Computed values

## Pt5Cu3 (R-3m)
MACE-MPA-0 (machine-learned potential) results
lowest zone-center optical phonon frequency (negative if imaginary): 68.45 cm^-1

## MgCu2Cl6 (C2/m)
DFT-LDA results
remark: doubtful: it includes the strain energy of another functional's geometry
formation energy: -1.16 eV/atom